DFT results

Q: What does r2SCAN+rVV10 give for Ba3OSb2 in No. 55?
A: The shear modulus is 22 GPa and the Young's modulus is 54 GPa.